PBEsol on HSE06 geometries gives substitutional Re on the Si site (Re_Si) in β-silicon nitride (charge 0, spin 1/2, about Cs symmetry, nucleus: Si with 4 N at 1.69 to 1.74 Å, 3.03 Å from the atom with the most spin, mean of 2 alike) a net spin on the atom (in its Voronoi cell) of 0.010 electrons.

DD-PBE0 on HSE06 geometries gives the Pt–Te complex (Pt_Si–Te_Si) in silicon (charge +1, spin 1/2, about Cs symmetry, nucleus: Si with 3 Si at 2.32 to 2.36 Å and 1 Pt at 2.33 Å, 2.33 Å from the atom with the most spin) a net spin on the atom (in its Voronoi cell) of 0.183 electrons.

DD-PBE0 on HSE06 geometries gives Ru on Si's site in 4H-SiC (P63mc) (4H polytype, charge -1, spin 1/2, on the hexagonal site of Si, about Cs symmetry, nucleus: Si with 4 C at 1.85 to 1.90 Å, 3.09 Å from the atom with the most spin, mean of 2 alike) a net spin on the atom (in its Voronoi cell) of 0.039 electrons.

r2SCAN on HSE06 geometries gives the Ge–C complex (Ge_C–Cᵢ) in carbon (Fd3̄m) (charge +1, spin 1/2, about C1 symmetry, nucleus: C with 4 C at 1.52 to 1.56 Å, 2.28 Å from the atom with the most spin) a net spin on the atom (in its Voronoi cell) of 0.017 electrons.

r2SCAN on HSE06 geometries gives Ta on Hf's site next to Zr on Hf's site in monoclinic HfO2 (P21/c) (charge -1, spin 1, about C1 symmetry, nucleus: Hf with 7 O at 2.06 to 2.24 Å, 4.04 Å from the atom with the most spin) a net spin on the atom (in its Voronoi cell) of 0.012 electrons.

HSE06 predicts that Zr on Al's site next to Zr on Al's site in wurtzite AlN (P63mc) (charge -1, spin 1/2, about Cs symmetry, nucleus: Zr with 5 N at 2.11 to 2.62 Å, part of the defect and with the most spin) has a net spin on the atom (in its Voronoi cell) of 0.354 electrons, a net s spin on the atom (in its PAW sphere) of 0.021 electrons, a net p spin on the atom (in its PAW sphere) of 0.001 electrons, a net d spin on the atom (in its PAW sphere) of 0.203 electrons and a net f spin on the atom (in its PAW sphere) of 0.001 electrons.

r2SCAN on HSE06 geometries predicts that Hf on Zr's site next to N on O's site in monoclinic ZrO2 (P21/c) (charge 0, spin 1/2, on the O site with 3 Zr at a mean 2.09 Å, about C1 symmetry, nucleus: O with 3 Zr at 2.04 to 2.17 Å, 2.79 Å from the atom with the most spin) (remark: this charge is never the stable one) has a net spin on the atom (in its Voronoi cell) of 0.038 electrons.

HSE06 gives Cr on Si's site in zinc-blende SiGe (F-43m) (an ordered alloy, charge 0, spin 1, about Td symmetry, nucleus: Si with 4 Ge at 2.40 Å, 5.53 Å from the atom with the most spin, mean of 6 alike) (remark: may be spin-contaminated) a net spin on the atom (in its Voronoi cell) of -0.001 electrons.

DD-PBE0 on HSE06 geometries predicts that the Hf–Hf complex (Hf_Y–Hf_Y) in cubic yttrium oxide (charge -1, spin 1/2, on the Y site with 6 O at a mean 2.28 Å and the Y site with 6 O at a mean 2.28 Å, about C1 symmetry, nucleus: Hf with 5 O at 2.07 to 2.26 Å, part of the defect, 3.88 Å from the atom with the most spin) has a net spin on the atom (in its Voronoi cell) of 0.003 electrons.

PBEsol on HSE06 geometries gives the P–vacancy complex (P_Si–V_O) in zircon-type ZrSiO₄ (charge 0, spin 1/2, about Cs symmetry, nucleus: P with 3 O at 1.60 to 1.63 Å, part of the defect, 3.08 Å from the atom with the most spin) a net spin on the atom (in its Voronoi cell) of 0.104 electrons.

PBEsol on HSE06 geometries predicts that the Ag–Sn complex (Ag_Zn–Sn_Zn) in zinc oxide (charge +2, spin 1/2, about C1 symmetry, nucleus: Ag with 4 O at 2.03 to 2.51 Å, part of the defect and with the most spin) has a net spin on the atom (in its Voronoi cell) of 0.309 electrons.

DD-PBE0 on HSE06 geometries predicts that substitutional Ti on the Ga site (Ti_Ga) in gallium phosphide (charge -1, spin 1, about Td symmetry, nucleus: Ga with 4 P at 2.35 to 2.36 Å, 7.72 Å from the atom with the most spin, mean of 12 alike) has a net spin on the atom (in its Voronoi cell) of 0.001 electrons.

PBEsol on HSE06 geometries predicts that La on Hf's site next to a vacancy of O in HfSiO4 (I41/amd) (charge -2, spin 1/2, about Cs symmetry, nucleus: Hf with 7 O at 2.10 to 2.28 Å, with the most spin) has a net spin on the atom (in its Voronoi cell) of 0.336 electrons.

r2SCAN on HSE06 geometries gives Tc on Ti's site in rutile TiO2 (P42/mnm) (charge 0, spin 3/2, about D2h symmetry, nucleus: Ti with 6 O at 1.92 to 1.99 Å, 3.57 Å from the atom with the most spin, mean of 4 alike) a net spin on the atom (in its Voronoi cell) of 0.022 electrons.

DD-PBE0 on HSE06 geometries predicts that Cr on Ge's site in diamond-cubic Ge (Fd-3m) (at the measured lattice, charge -1, spin 3/2, about C3v symmetry, nucleus: Ge with 4 Ge at 2.45 to 2.46 Å, 6.17 Å from the atom with the most spin, mean of 6 alike) (remark: may be spin-contaminated; sensitive to the k-mesh) has a net spin on the atom (in its Voronoi cell) of -0.013 electrons.

DD-PBE0 on HSE06 geometries gives Mg on Ga's site next to Si on Ga's site in β-Ga2O3 (C2/m) (charge +1, spin 1/2, on the Ga site with 4 O at a mean 1.84 Å and the Ga site with 6 O at a mean 2.00 Å, about C1 symmetry, nucleus: Si with 4 O at 1.64 to 1.66 Å, part of the defect, 4.48 Å from the atom with the most spin) a net spin on the atom (in its Voronoi cell) of 0.000 electrons.

HSE06 gives the Ga–vacancy complex (Ga_As–V_As) in gallium arsenide (charge 0, spin 1/2, about C1 symmetry, nucleus: As with 4 Ga at 2.45 to 2.47 Å, 4.21 Å from the atom with the most spin) a net spin on the atom (in its Voronoi cell) of 0.025 electrons, a net s spin on the atom (in its PAW sphere) of 0.001 electrons, a net p spin on the atom (in its PAW sphere) of 0.012 electrons and a net d spin on the atom (in its PAW sphere) of 0.001 electrons.

PBEsol on HSE06 geometries predicts that Ga on Si's site next to Mg on Si's site in α-quartz SiO2 (P3221) (charge 0, spin 1/2, about C1 symmetry, nucleus: Si with 4 O at 1.56 to 1.66 Å, 4.26 Å from the atom with the most spin) has a net spin on the atom (in its Voronoi cell) of 0.000 electrons.

HSE06 predicts that substitutional Ru on the Ti site (Ru_Ti) in tetragonal strontium titanate (I4/mcm) (charge -1, spin 1/2, about C4h symmetry, nucleus: Ru with 6 O at 1.99 to 2.03 Å, part of the defect and with the most spin) (remark: some of the distortion may be the host's own) has a net spin on the atom (in its Voronoi cell) of 0.795 electrons, a net s spin on the atom (in its PAW sphere) of 0.003 electrons, a net p spin on the atom (in its PAW sphere) of 0.003 electrons and a net d spin on the atom (in its PAW sphere) of 0.773 electrons.

DD-PBE0 on HSE06 geometries gives the W–Y complex (W_Hf–Y_Hf) in ordered Hf₀.₅Zr₀.₅O₂ (Pc) (polar orthorhombic phase, Hf and Zr in alternate (001) planes, charge -1, spin 1, about C1 symmetry, nucleus: W with 7 O at 2.03 to 2.29 Å, part of the defect and with the most spin) a net spin on the atom (in its Voronoi cell) of 1.501 electrons.

r2SCAN on HSE06 geometries predicts that the C–P complex (C_P–P_In) in indium phosphide (charge 0, spin 1/2, about Cs symmetry, nucleus: C with 1 P at 1.79 Å and 3 In at 2.32 to 2.35 Å, part of the defect, 3.82 Å from the atom with the most spin) has a net spin on the atom (in its Voronoi cell) of 0.055 electrons.

DD-PBE0 on HSE06 geometries predicts that the Hf–N complex (Hf_La–N_O) in A-type lanthanum oxide (charge +1, spin 1/2, on the O site with 6 La at a mean 2.73 Å, about C1 symmetry, nucleus: La with 6 O at 2.36 to 2.77 Å and 1 N at 2.65 Å, 2.65 Å from the atom with the most spin) (remark: this charge is never the stable one) has a net spin on the atom (in its Voronoi cell) of 0.039 electrons.

HSE06 gives the Hf–Zr complex (Hf_Al–Zr_Al) in α-alumina (charge +1, spin 1/2, about C3 symmetry, nucleus: Hf with 6 O at 2.00 to 2.13 Å, part of the defect, 2.75 Å from the atom with the most spin) a net spin on the atom (in its Voronoi cell) of 0.248 electrons, a net s spin on the atom (in its PAW sphere) of 0.002 electrons, a net p spin on the atom (in its PAW sphere) of 0.001 electrons and a net d spin on the atom (in its PAW sphere) of 0.235 electrons.

HSE06 gives substitutional Zn on the Sn site (Zn_Sn) in rutile tin dioxide (P4₂/mnm) (charge 0, spin 1, about C2v symmetry, nucleus: Sn with 6 O at 2.01 to 2.08 Å, 4.71 Å from the atom with the most spin, mean of 2 alike) (remark: a lower, rearranged state exists) a net spin on the atom (in its Voronoi cell) of 0.000 electrons.

DD-PBE0 on HSE06 geometries predicts that the C–N complex (C_N–N_O) in sinoite (disilicon dinitride oxide) (charge +1, spin 1/2, about C1 symmetry, nucleus: Si with 1 O at 1.61 Å, 2 N at 1.72 to 1.73 Å and 1 C at 1.89 Å, 2.93 Å from the atom with the most spin) has a net spin on the atom (in its Voronoi cell) of 0.031 electrons.

PBEsol on HSE06 geometries gives Ag on Ga's site in wurtzite GaN (P63mc) (charge 0, spin 1, about Cs symmetry, nucleus: Ag with 4 N at 2.13 to 2.18 Å, part of the defect, 2.18 Å from the atom with the most spin) a net spin on the atom (in its Voronoi cell) of 0.449 electrons.